First-principles data

| Crystal | Symmetry | Functional | Result |
|---|---|---|---|
| monoclinic gallium(III) selenide | - | HSE06 | net magnetic moment 0.00 μB/atom |
| Li2Mg3SnP4 | P-42m, no. 111 | r2SCAN | density 2.60 g/cm³; energy above competing phases 30 meV/atom; cohesive energy 3.19 eV/atom |